Calculated properties

Within r2SCAN+D3(BJ), SbTeCl (space group #156) is found to have an a of 4.151 angstrom and a c lattice constant of 6.273 angstrom.

Ag$_3$AsO$_4$ (space group #218) was studied in DFT-r2SCAN, where its a equals 6.139 angstrom. Experiment gives it a = 6.132 Å (H2_1, 90 K, diffraction).

SrSnF$_6$ (space group #149) was studied in DFT-HSE06, where its a equals 5.558 angstrom and its c lattice constant equals 5.290 angstrom.

Within DFT-r2SCAN, Zr substituting for Hf in HfNb3V2N6 (space group P3m1) (1 in 4) is found to have an a of 2.938 angstrom, a c lattice constant of 16.28 angstrom, a mean dopant–neighbour distance over the 6 closest atoms of 2.245 angstrom and a relative change in volume per atom of 0.128 %.

Os replacing Ru in RuRh$_5$Ni$_2$ (space group #139) (substituted fraction x = 1/4) was studied in DFT-r2SCAN, where its a equals 5.318 angstrom, its c lattice constant equals 7.444 angstrom, its mean dopant–neighbour distance over the 12 closest atoms equals 2.642 angstrom and its relative change in volume per atom equals 0.015 %.

Cl replacing P in Y$_8$GeP$_3$Se$_4$ (space group #166) (substituted fraction x = 1/6) was studied in DFT-r2SCAN, where its a equals 8.111 angstrom, its c lattice constant equals 20.05 angstrom, its mean dopant–neighbour distance over the 6 closest atoms equals 2.938 angstrom and its relative change in volume per atom equals -0.098 %.

BaIn$_3$Bi$_2$ (space group #12) was studied in DFT-PBEsol, where its a equals 16.74 angstrom, its unit-cell edge length b equals 5.707 angstrom, its c lattice constant equals 9.424 angstrom, its volumetric mass density equals 7.947 g cm⁻³, its average nearest-neighbor distance equals 3.138 angstrom and its β (conventional cell) equals 123.4 °.

CdZnGeO4 (space group Cm) was studied in DFT-r2SCAN, where its a equals 17.03 angstrom, its unit-cell edge length b equals 3.204 angstrom and its c lattice constant equals 6.077 angstrom.

Zn replacing Al (5-fold site) in La$_2$Pd$_4$InAl$_3$ (space group #21) (substituted fraction x = 1/9) was studied in DFT-r2SCAN, where its a equals 6.328 angstrom, its unit-cell edge length b equals 6.403 angstrom, its c lattice constant equals 10.10 angstrom, its mean dopant–neighbour distance over the 5 closest atoms equals 2.563 angstrom and its relative change in volume per atom equals -0.100 %.

Re substituting for Pt in Pt2Si3 (space group P63/mmc) (25% Re) was studied in DFT-r2SCAN, where its a equals 3.838 angstrom, its c lattice constant equals 12.35 angstrom, its mean dopant–neighbour distance over the 8 closest atoms equals 2.532 angstrom and its relative change in volume per atom equals -0.907 %.

C replacing N (site 5 of 6) in HfZr$_4$NbN$_6$ (space group #156) (substituted fraction x = 1/18) was studied in DFT-r2SCAN, where its a equals 3.223 angstrom, its c lattice constant equals 15.73 angstrom, its mean dopant–neighbour distance over the 6 closest atoms equals 2.209 angstrom and its relative change in volume per atom equals 0.452 %.

K replacing Y (8-fold site) in Y$_5$Ge$_3$ (space group #193) (substituted fraction x = 1/20) was studied in DFT-r2SCAN, where its a equals 8.522 angstrom, its c lattice constant equals 6.486 angstrom, its mean dopant–neighbour distance over the 8 closest atoms equals 3.218 angstrom and its relative change in volume per atom equals 1.285 %.

Within DFT-r2SCAN, Co substituting for Si (site 1 of 3) in Ta5Si3 (space group Fmmm) (1 in 12) is found to have an a of 9.224 angstrom, a unit-cell edge length b of 9.231 angstrom, a c lattice constant of 11.85 angstrom, a mean dopant–neighbour distance over the 10 closest atoms of 2.738 angstrom and a relative change in volume per atom of -0.147 %.

Ni3Au2CuSn2 (space group Pm) was studied in DFT-PBEsol, where its a equals 5.401 angstrom, its unit-cell edge length b equals 4.408 angstrom and its c lattice constant equals 5.576 angstrom.

Zn$_8$S$_4$Se$_3$Te (space group #25) was studied in DFT-r2SCAN, where its a equals 3.953 angstrom, its unit-cell edge length b equals 15.81 angstrom and its c lattice constant equals 5.571 angstrom.

LuPt$_5$As (space group #123) was studied in DFT-r2SCAN, where its a equals 4.056 angstrom, its c lattice constant equals 7.127 angstrom, its volumetric mass density equals 17.35 g cm⁻³, its average nearest-neighbor distance equals 2.630 angstrom and its average bond length from As to its 8 closest atoms equals 2.534 angstrom.

Ag replacing Ir in MgNbIrNi (space group #216) (substituted fraction x = 1/8) was studied in DFT-r2SCAN, where its a equals 6.210 angstrom, its mean dopant–neighbour distance over the 8 closest atoms equals 2.732 angstrom and its relative change in volume per atom equals 1.012 %.

Within DFT-PBEsol, B replacing C (site 1 of 3) in EuH$_2$C$_2$O$_6$ (space group #38) (substituted fraction x = 1/8) is found to have an a of 4.843 angstrom, a unit-cell edge length b of 16.02 angstrom, a c lattice constant of 7.949 angstrom, a mean dopant–neighbour distance over the 2 closest atoms of 1.264 angstrom and a relative change in volume per atom of 5.852 %.

Cu replacing Fe (next to 4 Co, 4 Fe, 2 Ni and 2 Pt) in Fe$_4$CoPtNi$_2$ (space group #25) (substituted fraction x = 1/16) was studied in DFT-r2SCAN (remark: doubtful: the cells may differ in a second way, such as a distortion that only some of them made, so their differences needn't come from the stated change), where its a equals 3.432 angstrom, its unit-cell edge length b equals 3.790 angstrom, its c lattice constant equals 7.406 angstrom, its mean dopant–neighbour distance over the 12 closest atoms equals 2.575 angstrom and its relative change in volume per atom equals 0.271 %.

Within DFT-PBEsol, Au replacing Pd (next to 2 Cr, 8 Pd and 2 Zn) in CrPd$_6$Zn (space group #47) (substituted fraction x = 1/24) is found to have an a of 3.854 angstrom, a unit-cell edge length b of 3.857 angstrom, a c lattice constant of 7.669 angstrom, a mean dopant–neighbour distance over the 12 closest atoms of 2.744 angstrom and a relative change in volume per atom of 0.589 %.

Sc replacing In in wolframite InTaO$_4$ (space group #13) (substituted fraction x = 1/4) was studied in DFT-HSE06, where its a equals 4.834 angstrom, its unit-cell edge length b equals 5.777 angstrom, its c lattice constant equals 5.155 angstrom, its mean dopant–neighbour distance over the 6 closest atoms equals 2.135 angstrom and its relative change in volume per atom equals -0.842 %.

FeCo$_4$Pt$_5$ (space group #47) was studied in DFT-r2SCAN, where its a equals 2.692 angstrom, its unit-cell edge length b equals 3.719 angstrom and its c lattice constant equals 13.46 angstrom.

Si replacing Al (site 3 of 3) in Ca$_2$Pd$_3$Al$_4$Ge (space group #115) (12.5% Si doping) was studied in DFT-r2SCAN, where its a equals 4.199 angstrom, its c lattice constant equals 10.69 angstrom, its mean dopant–neighbour distance over the 5 closest atoms equals 2.480 angstrom and its relative change in volume per atom equals -1.014 %.

Within DFT-r2SCAN, Al replacing Ni in ZrNi$_2$Sb (space group #194) (substituted fraction x = 1/16) is found to have an a of 4.215 angstrom, a c lattice constant of 8.369 angstrom, a mean dopant–neighbour distance over the 11 closest atoms of 2.755 angstrom and a relative change in volume per atom of 1.842 %.

Within DFT-HSE06, Ge$_2$Si (space group #4) is found to have an a of 5.820 angstrom, a unit-cell edge length b of 6.987 angstrom, a c lattice constant of 5.832 angstrom, a volumetric mass density of 4.855 g cm⁻³, an average nearest-neighbor distance of 2.405 angstrom and a β (conventional cell) of 90.29 °.

Co replacing P in Ag$_3$PS$_4$ (space group #31) (substituted fraction x = 1/4) was studied in DFT-r2SCAN, where its a equals 7.681 angstrom, its unit-cell edge length b equals 6.832 angstrom, its c lattice constant equals 6.531 angstrom, its mean dopant–neighbour distance over the 4 closest atoms equals 2.087 angstrom and its relative change in volume per atom equals -0.209 %.

Within DFT-r2SCAN, As replacing C in Ge$_5$Si$_2$C (space group #35) (substituted fraction x = 1/4) is found to have an a of 7.599 angstrom, a unit-cell edge length b of 7.657 angstrom, a c lattice constant of 5.400 angstrom, a mean dopant–neighbour distance over the 4 closest atoms of 2.526 angstrom and a relative change in volume per atom of 4.229 %.

Within DFT-r2SCAN, N replacing C in CsAuC$_2$ (space group #123) (substituted fraction x = 1/32) is found to have an a of 4.775 angstrom, a c lattice constant of 5.181 angstrom, a mean nearest-neighbor distance d$_{NN}$ of the dopant site of 1.177 angstrom and a relative change in volume per atom of -0.659 %.

N replacing O (site 7 of 7) in Eu$_2$CoS$_2$Te$_2$O$_{14}$ (space group #2) (substituted fraction x = 1/28) was studied in DFT-PBEsol, where its a equals 5.383 angstrom, its unit-cell edge length b equals 7.615 angstrom, its c lattice constant equals 7.969 angstrom, its mean nearest-neighbor distance d$_{NN}$ of the dopant site equals 1.536 angstrom and its relative change in volume per atom equals -2.985 %.

Cl replacing Te in NiAs-type MgTe (substituted fraction x = 1/36) was studied in DFT-r2SCAN, where its a equals 4.201 angstrom, its c lattice constant equals 6.878 angstrom, its mean dopant–neighbour distance over the 6 closest atoms equals 3.050 angstrom and its relative change in volume per atom equals -0.162 %.

A substitutional Ir impurity at the Sn site in stannite SnHgCu2Te4 (1/4 substitution) was studied in DFT-r2SCAN, where its a equals 6.241 angstrom, its c lattice constant equals 12.14 angstrom, its mean dopant–neighbour distance over the 4 closest atoms equals 2.543 angstrom and its relative change in volume per atom equals -2.429 %.

Within DFT-r2SCAN, Nb substituting for Ti in MgTiIrGa (space group F-43m) (1 in 16) is found to have an a of 6.208 angstrom, a mean dopant–neighbour distance over the 8 closest atoms of 2.710 angstrom and a relative change in volume per atom of 0.280 %.